Calculated properties

* ordered Sc$_{0.5}$In$_{0.5}$N [C2/m, #12], (010) facet, 8.2 Å thick film: PBEsol workfunction 4.04 eV